InAg4Y3S8 [R-3m]
functional: r2SCAN+rVV10
minimum indium–sulfur bond distance d_min: 2.68 Å
minimum yttrium–sulfur bond distance d_min: 2.72 Å
minimum silver–sulfur bond distance d_min: 2.76 Å

In3AuPt4Ba2 [P-4m2]
functional: r²SCAN
minimum platinum–indium bond distance d_min: 2.66 Å
minimum platinum–gold bond distance d_min: 2.77 Å
minimum barium–platinum bond distance d_min: 3.57 Å